Calculated properties

Formula; Symmetry; Case; Functional; Remark; Result
NiSi2; Fm-3m; Ru impurity, element-rich limits at μi = μi(pure element) or where a vacancy formation energy reaches zero, other compounds neglected; RPBE on r2SCAN geometries; "the same calculation in r2SCAN missed its lab check; this route is in doubt"; "activation energy for Ni-vacancy-mediated diffusion at equilibrium under Ni-rich conditions, referenced to the most stable site 5.73 eV; Q (V_Ni mechanism, equilibrium, Si-rich, from the most stable site) 4.79 eV"
Co; P63/mmc; decohesion at a (0001) layer of interstitial fluorine atoms, 4.78 F atoms/nm² (1 per 4 primitive surface cells), charge-neutral supercell, cleaved between atomic layers 1.98 Å apart; RPBE on rescaled PBEsol geometries; not checked against measurements; "change in relaxed cleavage energy per fluorine atom (energy of segregation from the crystal to the cleaved surface, negative means embrittlement) -4.74 eV; relative shift of the relaxed separation work from the pure-crystal value -91.1 %; Griffith work of fracture after relaxation (both fracture surfaces together) 0.339 J m⁻²"
the gas-phase dissociative ionization e⁻ + YCp2(SiH3) → YCp(SiH3)⁺ + Cp + 2 e⁻; -; -; B2GP-PLYP-D3(BJ)//ωB97X-D3(BJ); not checked against measurements; thermodynamic energy threshold E_thr at 0 K 10.39 eV
(2×1)-reconstructed Si(100) surface with each dimer atom capped by one H; -; "surface Si atom (bonded to 3 Si, and to Co of the adsorbate; level with the adsorbate-free surface's top heavy atom) beside the adsorbed product of the step Si-H* + CoCp(CO)2 → Si-Co(CO)2* + CpH, at a coverage of 0.85/nm²"; r2SCAN on r2SCAN+rVV10 geometries; the product may have lower forms; "ground-state partial charge on Si from Bader analysis 0.21 e; Bader charge of Si with the core hole (hole charge included) -1.02 e"
clean AlN(10-10); -; C atom (bonded to 2 H, C and Ga, and to Al of the surface) of intact adsorbed GaEt3, at a coverage of 1.08/nm²; r2SCAN+rVV10; at best metastable, as a reacted form is lower; "shortest C-H bond distance 1.10 Å; C-H bond length (max) 1.11 Å; length of the C–C bond 1.54 Å; bond distance R(C–Ga) 2.31 Å; adsorbate–surface C–Al bond length 2.14 Å; height above the topmost non-hydrogen atom of the adsorbate-free surface 2.0 Å"
(Mg, Sb) co-doped rutile TiO2 with 4 Mg and 8 Sb on Ti sites in 12 formula units; -; most stable configuration found, cell and ions fully relaxed, P42/mnm symmetry; DD-PBE0 on r2SCAN+rVV10 geometries; not checked against measurements; theoretical bandgap 3.87 eV
low-density amorphous InGaZnO4 (4.75 g/cm³); -; "O atom (of a hydroxyl; neighbours Ga at 1.87 Å (which has 4 O), Ga at 1.90 Å (4 O); H at 1.000 Å; 1.0 Å from the defect) at interstitial H (charge +1; as a hydroxyl; nearest metals Ga at 2.5 Å, Ga at 2.5 Å, Zn at 2.6 Å, In at 2.9 Å and In at 3.2 Å), spectrum broadened by 1 eV, photon energies calibrated using the experimental ZnO peak"; r2SCAN with half a core hole; "not checked against measurements; a learned potential made the glass; the structure isn't a minimum in HSE06"; "O K-edge XAS peak cross-section (1st of 2 peaks) 1.48 Mb; O K-edge absorption cross section at the 2nd of 2 peaks 1.44 Mb"
clean Rh(111); -; ordered monolayer of the thiol C2H6S (R-SH → RS* + ½ H2, R = ethyl); optB88-vdW on rev-vdW-DF2 geometries; this kind of calculation missed its lab check; optimal packing density among 4.02, 4.6 and 5.36 (lowest energy per molecule) 4.02 molecules/nm²
clean TiN(100); -; "Cl atom (bonded to Ti of the surface) of the adsorbed product of the step SiCl3* → SiCl2* + Cl* (earlier: Si2Cl6 dissociates at its bond to SiCl3; SiCl3 = trichlorosilyl), at a coverage of 0.86/nm²"; RPBE ΔSCF on r2SCAN+rVV10 geometries; "not checked against measurements; the program warned about the relaxation's electronic state; the product may have lower forms"; Cl 2p3/2 binding energy shift relative to Cl bonded to Si in gas-phase Si2Cl6 (work function of the adsorbate-free surface added) -5.83 eV
a shorted capacitor of tetragonal (P4mm) BaTiO3 (001) between Pt(001) electrodes; -; 17 cation planes thick, ending in BaO, fcc Pt strained to fit the film, abrupt single-domain model, with Pb in place of all the outermost cations at its top interface, polarized toward the top interface; TASK on r2SCAN+rVV10 geometries; not checked against measurements; n-type Schottky barrier shift at the top interface with respect to the stoichiometric case -0.46 eV
amorphous ZrO2 network; -; reaction Zr-O + H2S → Zr-SH + H-O of one molecule with one Zr-O bond, encounter complex at a reactive Zr–O bond of 1.96 Å, one chosen for a low product, attacked Zr bound to 6 O, leaving O bound to 2 Zr, angle 146° to the bond; r2SCAN+rVV10; "a learned potential made the glass; other bonds change too"; "distance between the attacked Zr and the leaving O 2.07 Å; distance between the attacked Zr and the S of the molecule 2.80 Å; separation of the migrating hydrogen from the molecule-derived sulfur 1.33 Å; leaving O–transferred H separation 2.24 Å"
splitting of adsorbed SiH2I2 into adsorbed SiH2I and one iodine adatom on Si-terminated Mo3Si(110) with silicon predeposited at an areal density of 8.9 atoms/nm²; -; supercell area of 1.35 nm²; harmonic transition-state theory on r2SCAN+rVV10//rev-vdW-DF2; "the same calculation in rev-vdW-DF2 missed its lab check on clean surfaces' barriers; DFT didn't follow the whole path"; "log10 of the forward rate constant in s⁻¹ at 200 °C 8.6; log10 of the forward rate constant in s⁻¹ at 300 °C 9.1; log10 of the forward rate constant in s⁻¹ at 400 °C 9.5; log10(k_rev/s⁻¹) at 300 °C, per site at unit coverages -1.0; reactive sticking coefficient at 300 °C (log10) -2.3"